We ran r²SCAN on Zr4InN (P2/m) and found that its interband contribution to ε2 at 3 eV is 14 and its interband contribution to ε2 at 5 eV is 8.6.
When Ba2CuUS5 (Cmc21) is calculated with r2SCAN+rVV10, the mean energy of the filled uranium 5f states measured from the valence band edge is -1.52 eV, the S 3p PDOS per atom integrated over occupied states is 4.8 and the mean energy of the filled sulfur 3p states measured from the valence band edge is -2.79 eV.
We ran r²SCAN on the Mössbauer signal from 99Ru nuclei in Ru2HfGa (P4/mmm) and found that its chemical isomer shift of Ru relative to ruthenium metal is -0.39 mm/s, its Ru Mössbauer quadrupole coupling constant e²qQ is -0.44 mm/s, its electric field gradient Vzz at Ru is -5.73 ×10²¹ V/m² and its asymmetry parameter η of the Ru EFG tensor is 0.52.
When CsZnPuCl6 (P312) is calculated with r2SCAN+rVV10 shifted to the HSE06 gap, the refractive index at 589 nm (E ⊥ c) is 1.64 and the n (E ∥ c, λ = 589 nm) is 1.62.